Relaxed structures from a DFT study of a Si vacancy near the interface of Hf0.5Zr0.5O2/SiO2 on Si(001)

They can include metastable forms and reference structures, such as a clean host or a free molecule. Learned potentials proposed many of the starting structures, and made any amorphous part.

A periodic cell (H4Hf17O130Si121Zr16, charge +1, net moment 1 μB), relaxed in r2SCAN:
288
Lattice="10.8885 0 0 0 10.8885 0 1.0861 -0.355 38.0228" pbc="T T T"
O 2.875 2.719 0.163
O 8.342 8.103 0.224
Si 4.053 3.846 0.294
Si 9.484 9.26 0.272
Si 1.61 1.722 0.419
Si 2.03 7.039 0.383
Si 4.131 9.38 0.428
Si 7.228 6.956 0.508
Si 7.534 1.79 0.571
Si 9.207 3.569 0.61
Si 0.268 8.138 1.55
Si 2.85 0.043 1.622
Si 8.505 0.012 1.721
Si 5.697 2.772 1.659
Si 3.05 5.453 1.731
Si 8.338 5.37 1.812
Si 5.658 8.183 1.753
Si 0.123 2.753 1.862
Si 4.295 1.368 2.984
Si 9.818 6.781 3.009
Si 1.555 9.518 3.007
Si 1.582 4.147 3.079
Si 4.366 6.792 3.138
Si 7.058 9.562 3.055
Si 9.804 1.283 3.202
Si 6.949 4.089 3.169
Si 5.652 0.016 4.395
Si 2.95 2.728 4.383
Si 2.936 8.177 4.397
Si 8.429 8.151 4.372
Si 8.369 2.691 4.452
Si 0.246 5.479 4.461
Si 5.667 5.453 4.544
Si 0.278 10.823 4.5
Si 7.004 1.347 5.801
Si 1.625 1.362 5.792
Si 4.272 4.067 5.813
Si 9.749 4.081 5.784
Si 1.609 6.831 5.809
Si 7.082 6.823 5.81
Si 4.307 9.53 5.775
Si 9.76 9.476 5.801
Si 8.384 -0.035 7.123
Si 0.23 2.717 7.135
Si 5.688 8.175 7.147
Si 2.968 0.009 7.165
Si 5.655 2.72 7.153
Si 8.408 5.436 7.178
Si 2.957 5.458 7.172
Si 0.23 8.143 7.178
Si 9.733 1.337 8.471
Si 4.326 1.369 8.533
Si 1.571 4.105 8.498
Si 7.009 4.075 8.521
Si 4.363 6.793 8.54
Si 9.765 6.789 8.55
Si 1.592 9.52 8.511
Si 7.048 9.518 8.524
Si 11.082 -0.022 9.841
Si 8.349 2.668 9.837
Si 2.962 2.78 9.838
Si 5.704 0.001 9.871
Si 11.102 5.418 9.903
Si 8.395 8.15 9.906
Si 2.979 8.167 9.859
Si 5.727 5.445 9.958
Si 1.591 1.367 11.093
Si 9.691 4.009 11.18
Si 1.596 6.816 11.215
Si 4.378 9.512 11.212
Si 7.008 1.351 11.288
Si 4.29 4.115 11.284
Si 9.719 9.524 11.274
Si 7.143 6.777 11.365
Si 2.988 0.069 12.411
Si 11.089 2.644 12.45
Si 11.185 8.225 12.543
Si 5.619 2.716 12.633
Si 2.93 5.519 12.638
Si 8.364 -0.014 12.682
Si 8.498 5.327 12.731
Si 5.694 8.134 12.653
Si 1.341 4.216 13.766
Si 1.667 9.638 13.778
Si 9.775 1.341 13.947
Si 4.178 1.4 13.927
Si 6.929 4.056 14.014
Si 4.235 6.931 14.078
Si 6.915 9.591 14.088
Si 10.214 5.324 14.486
Si 2.49 2.649 15.098
Si 0.539 0.223 15.193
Si 8.596 2.914 15.192
H 10.378 6.607 15.234
Si 5.826 5.738 15.301
Si 3.262 8.796 15.26
Si 5.021 10.495 15.277
O 9.6 4.191 15.539
O 1.499 1.47 15.643
O 7.126 6.732 15.683
Si 7.931 8.095 15.735
O 3.073 3.377 16.42
O 8.177 2.148 16.565
O 11.198 10.281 16.588
H 5.383 0.008 16.666
O 2.48 8.677 16.722
O 5.149 5.498 16.756
O 8.855 8.169 17.032
Si 1.29 9.418 17.575
O 6.496 3.61 17.853
O 10.068 5.978 17.93
Si 7.867 2.762 18.04
Si 2.604 3.439 17.976
O 1.085 4.054 18.037
Si 5.34 4.701 18.152
Si 9.804 7.535 18.262
O 11.208 8.315 18.252
O 9.243 3.54 18.453
O 2.675 1.96 18.593
O 3.849 4.264 18.642
Si 10.52 4.559 18.618
O 1.991 10.322 18.707
O 7.435 1.6 19.046
O 5.98 5.617 19.315
Si 2.089 0.816 19.566
O 9.001 7.749 19.661
O 0.583 1.309 19.928
O 6.666 10.132 20.008
O 10.739 4.823 20.184
Si 7.539 0.6 20.307
O 9.139 0.302 20.43
Si 6.418 5.259 20.843
O 2.967 0.632 20.898
Si 10.391 1.068 21.085
O 7.87 4.61 21.084
Si 9.231 8.053 21.258
Hf 6.02 8.868 21.372
O 5.328 4.212 21.468
O 6.411 6.738 21.524
O 10.441 8.999 21.522
O 7.112 1.244 21.71
O 3.297 5.793 21.703
Zr 9.771 4.521 21.841
O 10.045 2.462 21.905
O 4.169 8.275 21.912
O 9.377 6.658 22.118
O 7.905 8.659 22.074
O 2.907 3.174 22.198
Si 3.935 4.404 22.238
O 1.577 7.708 22.189
O 11.01 0.313 22.38
Si 3.05 7.217 22.415
O 5.402 10.339 22.627
Hf 3.199 1.08 22.824
Zr 0.711 9.257 23.148
O 11.347 4.831 23.169
O 2.595 10.007 23.309
Zr 7.624 6.692 23.391
Hf 6.611 0.891 23.608
O 4.934 1.994 23.639
O 1.623 1.843 23.756
O 6.498 5.062 23.849
O 3.875 4.636 23.894
Hf 10.461 1.576 23.998
O 8.443 2.005 24.047
O 8.898 4.906 23.962
O 3.373 7.238 24.087
O 5.905 7.663 24.087
Hf 1.887 3.853 24.217
Zr 4.45 9.242 24.188
O 11.51 7.858 24.719
O 10.659 -0.228 24.801
Zr 10.467 6.047 24.797
O 8.77 7.496 24.852
O 6.28 10.179 24.938
Hf 5.068 5.966 25.03
O 3.744 0.353 25.115
Zr 7.548 3.653 25.07
O 11.025 3.111 25.301
O 1.434 5.498 25.51
O 6.615 1.708 25.606
Zr 4.575 2.241 25.821
O 2.73 3.041 25.952
O 5.619 4.063 25.962
Hf 2.179 7.34 26.075
O 3.738 8.785 26.099
O 6.746 6.293 26.357
O 3.801 6.067 26.567
O 8.655 9.766 26.6
O 9.822 6.01 26.674
Zr 6.848 -0.242 26.834
O 1.489 0.808 26.924
Hf 8.334 7.603 26.86
O 1.291 9.137 26.939
Hf 10.556 10.462 26.852
O 8.028 3.764 26.974
Zr 3.047 10.489 26.987
O 9.962 1.494 27.113
Hf 0.947 2.744 27.21
O 4.749 0.876 27.416
O 6.55 8.794 27.636
Zr 6.522 4.936 27.944
O 1.912 6.881 28.111
O 9.979 7.93 28.13
O 7.322 1.142 28.258
O 10.419 3.938 28.275
O 2.271 3.762 28.397
Hf 8.907 2.521 28.472
O 4.932 3.631 28.454
Zr 3.372 5.478 28.561
O 8.045 6.186 28.614
Hf 9.977 5.871 28.846
O 5.234 6.396 28.924
O 10.631 10.348 28.941
O 2.792 9.713 28.966
Zr 0.842 8.524 29.071
Zr 5.64 1.885 29.28
O 0.926 1.875 29.437
O 7.314 3.479 29.48
Hf 5.801 8.324 29.474
O 5.441 10.461 29.723
O 3.756 1.499 29.966
O 11.098 6.933 30.218
Hf 2.372 2.953 30.289
O 9.272 1.889 30.364
O 2.941 5.087 30.457
O 7.403 8.186 30.474
Hf 3.642 10.36 30.605
Zr 10.904 0.497 30.681
O 9.561 4.687 30.817
O 4.44 8.466 30.982
O 0.916 9.368 30.992
O 5.854 2.527 31.335
Zr 7.934 3.259 31.501
O 1.994 0.869 31.69
O 1.061 3.691 31.726
Si 10.591 4.514 32.041
Si 7.729 8.415 32.039
O 3.504 3.358 32.172
O 7.098 4.968 32.171
Hf 11.181 7.868 32.241
O 2.415 7.218 32.349
O 9.191 7.862 32.311
O 9.897 0.124 32.4
O 7.481 9.969 32.386
Si 4.847 2.602 32.616
Zr 2.531 5.18 32.564
O 7.804 1.717 32.739
O 11.238 5.818 32.726
O 3.237 9.842 32.781
O 6.522 7.616 32.876
Si 8.414 0.256 33.024
O 4.299 1.114 32.999
Hf 4.079 7.959 33.048
Si 2.781 0.48 33.082
O 4.753 5.958 33.057
O 9.779 3.598 33.151
Si 6.399 5.962 33.202
O 5.454 3.329 33.946
O 11.223 8.72 34.034
O 1.954 0.779 34.403
O 2.45 5.214 34.528
O 8.255 0.063 34.645
O 7.209 5.843 34.615
Si 10.002 3.439 34.81
O 3.432 7.634 34.913
O 11.526 2.882 35.159
O 8.809 2.51 35.345
O 3.501 2.55 35.431
O 9.662 4.911 35.375
O 9.281 7.468 35.352
Si 1.974 1.956 35.529
Si 5.127 2.809 35.471
Si 2.464 6.473 35.543
Si 10.777 8.143 35.463
O 6.213 1.584 35.629
Si 8.512 6.059 35.571
Si 7.824 1.249 35.652
O 11.846 6.993 35.852
O 5.454 3.816 36.718
O 10.823 9.232 36.704
O 1.882 1.269 36.999
O 2.901 5.894 37.003
O 7.898 5.984 37.077
O 8.177 0.787 37.154
H 5.87 9.599 37.245
H 10.785 3.644 37.308
O 4.133 7.89 37.981

A periodic cell (H4Hf17O130Si121Zr16), relaxed in r2SCAN:
288
Lattice="10.8885 0 0 0 10.8885 0 1.0861 -0.355 38.0228" pbc="T T T"
O 2.83 2.722 0.149
O 8.293 8.105 0.204
Si 4.012 3.845 0.292
Si 9.44 9.258 0.267
Si 1.568 1.723 0.416
Si 1.985 7.041 0.38
Si 4.083 9.382 0.436
Si 7.178 6.959 0.497
Si 7.488 1.787 0.572
Si 9.157 3.565 0.612
Si 0.216 8.133 1.548
Si 2.797 0.042 1.626
Si 8.456 0.007 1.722
Si 5.65 2.767 1.66
Si 3.002 5.45 1.728
Si 8.277 5.369 1.805
Si 5.608 8.177 1.754
Si 0.074 2.747 1.86
Si 4.245 1.368 2.985
Si 9.753 6.778 3.002
Si 1.5 9.516 3.011
Si 1.532 4.144 3.079
Si 4.313 6.788 3.144
Si 7.007 9.558 3.057
Si 9.752 1.28 3.209
Si 6.897 4.087 3.176
Si 5.597 0.012 4.394
Si 2.899 2.724 4.387
Si 0.177 5.473 4.449
Si 8.373 8.146 4.379
Si 2.879 8.172 4.403
Si 8.315 2.687 4.465
Si 0.223 10.818 4.511
Si 5.611 5.448 4.556
Si 6.941 1.339 5.809
Si 1.582 1.354 5.801
Si 4.212 4.061 5.827
Si 9.701 4.077 5.796
Si 1.524 6.828 5.798
Si 7.026 6.821 5.823
Si 4.251 9.533 5.777
Si 9.701 9.47 5.812
Si 8.324 -0.041 7.133
Si 11.078 2.707 7.144
Si 5.623 8.182 7.15
Si 2.914 -0.003 7.187
Si 5.585 2.699 7.172
Si 2.855 5.449 7.153
Si 8.359 5.436 7.19
Si 11.059 8.142 7.196
Si 9.704 1.317 8.47
Si 1.52 4.088 8.531
Si 6.958 4.058 8.509
Si 4.23 6.812 8.485
Si 1.533 9.515 8.541
Si 6.984 9.521 8.542
Si 4.259 1.35 8.579
Si 9.712 6.792 8.58
Si 8.331 2.652 9.818
Si 5.571 5.442 9.824
Si 5.646 -0.009 9.922
Si 11.024 -0.036 9.882
Si 2.881 2.743 9.904
Si 11.062 5.419 9.934
Si 2.908 8.163 9.9
Si 8.335 8.163 9.927
Si 1.476 1.364 11.198
Si 9.63 4.013 11.196
Si 6.916 6.766 11.203
Si 7.026 1.344 11.29
Si 4.274 4.112 11.267
Si 1.554 6.798 11.275
Si 4.308 9.501 11.273
Si 9.663 9.544 11.332
Si 2.954 0.091 12.485
Si 8.1 5.224 12.482
Si 10.93 2.64 12.577
Si 5.826 2.897 12.563
Si 11.019 8.113 12.614
Si 2.942 5.481 12.669
Si 5.663 8.108 12.676
Si 8.301 -0.005 12.789
Si 1.46 4.038 13.778
Si 1.594 9.572 13.804
Si 4.371 1.42 13.932
Si 9.544 6.673 13.857
Si 4.391 6.723 14.129
Si 9.539 1.471 14.187
Si 6.975 9.448 14.174
Si 2.642 2.535 15.082
Si 10.829 5.197 15.096
Si 0.492 0.223 15.242
Si 3.289 8.699 15.239
Si 5.072 10.41 15.225
O 7.076 4.195 15.29
Si 6.08 5.521 15.499
Si 8.226 7.811 15.47
O 1.611 1.366 15.587
Si 8.392 3.215 15.668
O 9.74 4.156 15.804
O 7.057 6.753 15.889
H 0.712 5.945 16.116
O 3.065 3.34 16.433
H 5.352 -0.091 16.641
O 2.516 8.643 16.717
O 11.233 10.288 16.658
O 5.17 5.277 16.814
O 8.977 8.111 16.912
Si 1.322 9.357 17.581
Si 7.903 2.765 17.973
Si 2.58 3.378 17.975
O 10.013 5.926 18.018
O 1.065 3.993 18.068
O 6.429 3.438 18.198
Si 9.805 7.524 18.193
O 11.257 8.234 18.248
Si 5.295 4.592 18.26
O 2.652 1.878 18.545
O 9.266 3.468 18.591
O 3.784 4.193 18.72
Si 10.524 4.525 18.672
O 7.663 1.364 18.752
O 2.023 10.225 18.752
O 5.91 5.61 19.358
Si 2.08 0.753 19.538
O 9.011 7.791 19.614
O 0.567 1.246 19.887
O 6.68 10.098 19.93
Si 7.56 0.572 20.169
O 10.797 4.811 20.231
O 9.127 0.258 20.511
O 2.954 0.633 20.885
Si 6.403 5.234 20.858
Si 10.404 1.044 21.073
O 7.862 4.603 21.104
Si 9.234 8.049 21.208
Hf 6.035 8.84 21.284
O 7.032 1.306 21.513
O 5.331 4.177 21.5
O 6.396 6.716 21.541
O 10.437 8.991 21.535
O 3.319 5.79 21.702
Zr 9.768 4.51 21.834
O 10.078 2.448 21.888
O 4.189 8.275 21.931
O 7.897 8.645 22.026
O 9.371 6.654 22.082
O 2.868 3.188 22.196
Si 3.928 4.39 22.24
O 1.593 7.703 22.176
O 11.068 0.314 22.365
Si 3.064 7.212 22.409
O 5.464 10.309 22.547
Hf 3.156 1.084 22.795
Zr 0.722 9.25 23.128
O 11.341 4.845 23.174
O 2.612 10.002 23.288
Zr 7.629 6.692 23.363
Hf 6.615 0.928 23.453
O 4.918 1.978 23.555
O 1.614 1.856 23.77
O 3.877 4.614 23.9
O 6.501 5.06 23.852
Hf 10.462 1.579 23.969
O 8.435 2.011 23.959
O 8.898 4.916 23.955
O 3.383 7.225 24.08
O 5.919 7.659 24.105
Zr 4.485 9.244 24.131
Hf 1.876 3.865 24.214
O 11.516 7.861 24.707
O 10.651 -0.224 24.779
Zr 10.467 6.056 24.787
O 8.77 7.502 24.835
O 6.288 10.228 24.855
Hf 5.072 5.97 25.024
O 3.738 0.372 25.08
Zr 7.547 3.652 25.051
O 11.007 3.116 25.291
O 6.61 1.732 25.514
O 1.43 5.506 25.512
Zr 4.571 2.246 25.741
O 2.726 3.044 25.947
O 5.619 4.067 25.97
Hf 2.19 7.354 26.054
O 3.744 8.807 26.055
O 6.739 6.311 26.362
O 3.804 6.08 26.56
O 8.655 9.773 26.564
Zr 6.859 -0.21 26.748
O 9.81 6.02 26.663
Hf 8.33 7.616 26.837
Hf 10.559 10.466 26.826
O 1.482 0.815 26.903
O 1.298 9.15 26.915
Zr 3.055 10.508 26.945
O 8.022 3.774 26.958
O 9.951 1.494 27.092
Hf 0.944 2.752 27.194
O 4.745 0.919 27.369
O 6.53 8.847 27.597
Zr 6.518 4.953 27.938
O 1.919 6.903 28.094
O 9.98 7.948 28.104
O 7.3 1.165 28.202
O 10.408 3.945 28.259
Hf 8.897 2.526 28.445
O 2.253 3.789 28.381
O 4.917 3.688 28.489
Zr 3.378 5.495 28.551
O 8.044 6.2 28.608
Hf 9.973 5.882 28.823
O 5.232 6.437 28.91
O 2.799 9.731 28.936
O 10.631 10.359 28.919
Zr 0.846 8.535 29.047
Zr 5.624 1.899 29.249
O 0.915 1.89 29.417
Hf 5.785 8.371 29.437
O 7.308 3.481 29.462
O 5.426 10.507 29.713
O 3.736 1.523 29.935
O 11.092 6.947 30.195
O 9.258 1.889 30.339
Hf 2.359 2.978 30.267
O 2.917 5.113 30.443
O 7.387 8.228 30.436
Hf 3.622 10.387 30.584
Zr 10.894 0.508 30.657
O 9.552 4.693 30.803
O 4.433 8.5 30.962
O 0.918 9.381 30.97
O 5.845 2.529 31.318
Zr 7.924 3.265 31.479
O 1.982 0.883 31.669
O 1.05 3.702 31.716
Si 10.579 4.525 32.03
Si 7.716 8.431 32.004
O 3.499 3.378 32.144
O 7.08 4.972 32.147
Hf 11.169 7.884 32.22
O 2.401 7.235 32.329
O 9.178 7.873 32.268
O 9.888 0.13 32.379
O 7.47 9.98 32.374
Zr 2.52 5.195 32.547
Si 4.836 2.615 32.596
O 7.801 1.727 32.72
O 11.226 5.835 32.707
O 6.513 7.624 32.839
O 3.218 9.857 32.768
Si 8.408 0.266 33.009
O 4.28 1.13 32.98
O 4.738 5.974 33.032
Hf 4.064 7.977 33.025
Si 2.762 0.495 33.066
O 9.766 3.613 33.141
Si 6.385 5.973 33.174
O 5.433 3.341 33.932
O 11.191 8.733 34.015
O 1.929 0.795 34.383
O 2.44 5.228 34.51
O 8.246 0.075 34.63
O 7.189 5.855 34.588
Si 9.982 3.452 34.802
O 3.418 7.645 34.891
O 11.507 2.896 35.147
O 8.789 2.518 35.33
O 9.256 7.476 35.329
O 3.479 2.554 35.414
O 9.635 4.923 35.365
Si 10.75 8.154 35.447
Si 1.951 1.964 35.519
Si 5.106 2.815 35.459
Si 2.448 6.488 35.528
Si 7.805 1.257 35.64
O 6.194 1.59 35.602
Si 8.484 6.07 35.557
O 11.827 7.006 35.819
O 5.425 3.812 36.712
O 10.789 9.232 36.695
O 1.852 1.272 36.983
O 2.871 5.905 36.987
O 8.147 0.795 37.141
O 7.857 5.997 37.055
H 10.728 3.632 37.305
H 5.822 9.602 37.253
O 4.084 7.896 37.978

A periodic cell (H4Hf17O130Si121Zr16, charge -1, net moment 1 μB), relaxed in r2SCAN:
288
Lattice="10.8885 0 0 0 10.8885 0 1.0861 -0.355 38.0228" pbc="T T T"
O 2.83 2.72 0.13
O 8.295 8.104 0.184
Si 4.012 3.841 0.297
Si 9.441 9.258 0.272
Si 1.571 1.72 0.421
Si 1.987 7.04 0.39
Si 4.083 9.378 0.442
Si 7.182 6.96 0.501
Si 7.488 1.785 0.58
Si 9.158 3.563 0.616
Si 2.799 0.04 1.631
Si 0.217 8.132 1.554
Si 8.457 0.004 1.728
Si 5.647 2.763 1.663
Si 3.003 5.447 1.734
Si 8.282 5.371 1.805
Si 5.611 8.175 1.759
Si 0.077 2.746 1.864
Si 4.243 1.366 2.995
Si 9.755 6.779 3.012
Si 1.5 9.516 3.018
Si 1.532 4.142 3.089
Si 4.317 6.785 3.15
Si 7.008 9.556 3.067
Si 9.753 1.281 3.214
Si 6.898 4.089 3.171
Si 5.597 0.01 4.404
Si 2.899 2.722 4.4
Si 8.375 8.146 4.392
Si 2.881 8.171 4.409
Si 8.313 2.692 4.465
Si 0.18 5.473 4.46
Si 0.223 10.818 4.517
Si 5.617 5.443 4.558
Si 6.94 1.347 5.813
Si 1.576 1.354 5.814
Si 4.219 4.06 5.833
Si 9.697 4.079 5.803
Si 1.531 6.828 5.809
Si 7.028 6.815 5.831
Si 4.251 9.527 5.788
Si 9.701 9.477 5.824
Si 8.322 -0.026 7.14
Si 2.915 -0.004 7.195
Si 5.588 2.701 7.186
Si 11.067 2.71 7.155
Si 2.867 5.448 7.161
Si 8.359 5.435 7.205
Si 11.06 8.141 7.203
Si 5.627 8.172 7.16
Si 9.684 1.336 8.497
Si 1.52 4.091 8.528
Si 6.959 4.059 8.533
Si 4.249 6.795 8.509
Si 1.532 9.514 8.549
Si 6.986 9.525 8.537
Si 4.258 1.348 8.589
Si 9.716 6.795 8.593
Si 5.655 -0.012 9.923
Si 11.014 -0.031 9.882
Si 8.318 2.67 9.872
Si 2.878 2.752 9.903
Si 5.589 5.431 9.875
Si 11.066 5.412 9.939
Si 2.914 8.156 9.9
Si 8.328 8.172 9.926
Si 1.467 1.368 11.19
Si 9.616 4.069 11.23
Si 6.966 6.765 11.229
Si 6.979 1.353 11.319
Si 4.286 4.063 11.293
Si 1.561 6.798 11.277
Si 4.308 9.496 11.269
Si 9.662 9.547 11.335
Si 2.928 0.072 12.472
Si 10.924 2.654 12.564
Si 8.138 5.281 12.583
Si 11.047 8.137 12.618
Si 5.77 2.841 12.662
Si 2.951 5.465 12.656
Si 5.669 8.104 12.668
Si 8.284 -0.003 12.783
Si 1.465 4.033 13.776
Si 9.6 6.72 13.842
Si 1.602 9.575 13.8
Si 4.317 1.359 13.905
Si 4.4 6.706 14.115
Si 9.538 1.471 14.17
Si 6.971 9.444 14.178
Si 2.63 2.508 15.071
Si 10.844 5.21 15.088
Si 0.484 0.223 15.234
Si 3.293 8.675 15.228
Si 5.055 10.387 15.22
O 7.068 4.145 15.356
Si 6.108 5.501 15.465
Si 8.248 7.809 15.451
O 1.567 1.386 15.628
Si 8.419 3.21 15.646
O 9.748 4.176 15.808
O 7.1 6.722 15.858
H 0.737 5.921 16.13
O 3.087 3.321 16.418
H 5.32 -0.096 16.635
O 2.51 8.624 16.714
O 11.223 10.274 16.652
O 5.198 5.289 16.804
O 8.967 8.107 16.925
Si 1.319 9.346 17.563
Si 7.933 2.759 17.951
Si 2.606 3.372 17.954
O 10.025 5.923 18.034
O 1.092 3.989 18.073
O 6.463 3.442 18.214
Si 5.322 4.59 18.234
Si 9.807 7.521 18.187
O 11.256 8.236 18.262
O 2.671 1.878 18.548
O 9.29 3.457 18.608
O 3.813 4.183 18.704
Si 10.545 4.517 18.659
O 2.022 10.219 18.741
O 7.687 1.363 18.756
O 5.916 5.608 19.355
Si 2.086 0.747 19.516
O 9.017 7.781 19.623
O 0.575 1.244 19.88
O 6.695 10.097 19.935
Si 7.574 0.575 20.164
O 10.817 4.801 20.229
O 9.135 0.251 20.533
Si 6.405 5.224 20.847
O 2.954 0.624 20.875
Si 10.42 1.039 21.068
O 7.866 4.606 21.119
Si 9.24 8.038 21.209
Hf 6.045 8.827 21.269
O 7.037 1.305 21.512
O 5.336 4.168 21.501
O 6.392 6.702 21.545
O 10.431 8.99 21.557
O 3.322 5.784 21.704
Zr 9.78 4.505 21.814
O 10.09 2.439 21.895
O 4.199 8.269 21.941
O 7.897 8.625 22.028
O 9.386 6.647 22.092
O 2.867 3.184 22.192
Si 3.931 4.382 22.235
O 1.6 7.701 22.176
O 11.1 0.315 22.359
Si 3.07 7.206 22.409
O 5.483 10.291 22.543
Hf 3.151 1.078 22.775
Zr 0.731 9.248 23.129
O 11.345 4.838 23.174
O 2.625 9.998 23.289
Hf 6.619 0.919 23.441
Zr 7.631 6.671 23.352
O 4.915 1.96 23.545
O 1.625 1.853 23.776
O 3.883 4.601 23.898
O 6.502 5.043 23.858
Hf 10.47 1.577 23.96
O 8.442 1.999 23.962
O 8.902 4.906 23.961
O 3.386 7.214 24.081
O 5.923 7.642 24.111
Zr 4.497 9.233 24.125
Hf 1.88 3.86 24.212
O 11.519 7.859 24.707
O 10.655 -0.227 24.774
Zr 10.468 6.052 24.777
O 8.767 7.492 24.831
O 6.293 10.219 24.854
Hf 5.075 5.959 25.026
O 3.743 0.363 25.09
Zr 7.554 3.643 25.05
O 11.011 3.107 25.29
O 6.61 1.725 25.508
O 1.43 5.502 25.511
Zr 4.572 2.237 25.73
O 2.73 3.041 25.95
O 5.623 4.057 25.978
Hf 2.193 7.349 26.052
O 3.748 8.799 26.054
O 6.739 6.306 26.367
O 3.805 6.071 26.56
O 8.66 9.769 26.56
Zr 6.866 -0.211 26.743
O 9.814 6.018 26.659
Hf 8.333 7.609 26.831
Hf 10.565 10.461 26.821
O 1.487 0.809 26.904
O 1.304 9.146 26.914
Zr 3.063 10.502 26.943
O 8.027 3.768 26.959
O 9.956 1.488 27.094
Hf 0.95 2.746 27.192
O 4.75 0.922 27.37
O 6.531 8.849 27.595
Zr 6.522 4.947 27.939
O 1.922 6.899 28.094
O 9.985 7.945 28.1
O 7.304 1.163 28.199
O 10.413 3.941 28.256
Hf 8.903 2.522 28.445
O 2.255 3.787 28.381
O 4.919 3.692 28.503
Zr 3.384 5.491 28.553
O 8.049 6.195 28.608
Hf 9.979 5.879 28.819
O 5.235 6.438 28.91
O 2.804 9.726 28.939
O 10.635 10.355 28.917
Zr 0.849 8.531 29.046
Zr 5.627 1.896 29.249
O 0.919 1.887 29.416
Hf 5.787 8.371 29.435
O 7.313 3.477 29.462
O 5.432 10.509 29.715
O 3.738 1.521 29.933
O 11.095 6.943 30.192
O 9.263 1.884 30.338
Hf 2.362 2.976 30.267
O 2.917 5.111 30.444
O 7.391 8.226 30.433
Hf 3.627 10.386 30.586
Zr 10.898 0.504 30.656
O 9.557 4.688 30.8
O 4.438 8.499 30.962
O 0.918 9.377 30.97
O 5.847 2.527 31.317
Zr 7.928 3.262 31.48
O 1.984 0.878 31.668
O 1.052 3.696 31.717
Si 10.582 4.52 32.029
Si 7.72 8.426 32.002
O 3.502 3.374 32.142
O 7.082 4.97 32.143
Hf 11.173 7.88 32.224
O 2.404 7.231 32.328
O 9.182 7.866 32.261
O 9.891 0.127 32.377
O 7.476 9.975 32.372
Si 4.839 2.611 32.597
Zr 2.523 5.19 32.552
O 7.803 1.721 32.713
O 11.229 5.83 32.705
O 6.517 7.62 32.835
O 3.219 9.852 32.767
Si 8.411 0.262 33.01
O 4.282 1.123 32.971
O 4.742 5.971 33.029
Hf 4.066 7.973 33.028
Si 2.764 0.491 33.066
O 9.765 3.611 33.138
Si 6.389 5.969 33.174
O 5.436 3.336 33.931
O 11.189 8.734 34.012
O 1.93 0.791 34.38
O 2.446 5.228 34.51
O 8.247 0.073 34.629
O 7.193 5.851 34.585
Si 9.983 3.449 34.803
O 3.421 7.643 34.888
O 11.509 2.893 35.137
O 8.787 2.515 35.32
O 9.258 7.473 35.318
O 3.48 2.55 35.4
O 9.637 4.921 35.359
Si 10.75 8.155 35.449
Si 1.953 1.96 35.521
Si 5.107 2.812 35.462
Si 2.451 6.486 35.534
Si 7.806 1.254 35.645
O 6.195 1.585 35.596
Si 8.486 6.069 35.561
O 11.827 7.002 35.805
O 5.426 3.81 36.71
O 10.794 9.23 36.693
O 1.855 1.268 36.98
O 2.87 5.907 36.99
O 8.153 0.795 37.14
O 7.858 5.997 37.054
H 10.721 3.615 37.3
H 5.82 9.597 37.254
O 4.087 7.891 37.974
